r²SCAN+rVV10 run on Ir adatom on Au(111) (remark: functionals disagree on its spin) finished: closest Au separation at the diffusion saddle point (lowest-barrier hop) = 2.53 Å, height h at the TS of the most favorable hop, above the top atom of the clean surface = 1.74 Å, QTAIM (Bader) charge at the saddle point of the lowest-barrier hop = 0.03 e, magnitude of the adatom's Hirshfeld spin moment at the transition state of the lowest-barrier hop = 1.45 Bohr magnetons